First-principles data

[transition-state theory on r2SCAN+rVV10 (no better than guessing on published processes)] clean Mo(110) vs. a-Si₃N₄, σ(NH₂) = 4.3 nm⁻², σ(NH) = 4.3 nm⁻², initial uptake of MoCl5 after the inhibitor pyridine (100 Pa; a full layer wherever it stays), precursor at 10 Pa (remark: this method missed its lab check on sticking probabilities; first steps on ideal surfaces, not a film's selectivity; one patch of a glass that a learned potential made; the slab has a lower form; this approach missed its lab check on selectivity; uptake on Mo(110) may be too high; uptake on Si3N4 may be too high): log10 of the ratio of the uptake rate on Mo(110) to that on Si₃N₄ at 250 °C = 0.0, log10 of the ratio of the uptake rate on Mo(110) to that on Si₃N₄ at 400 °C = 0.1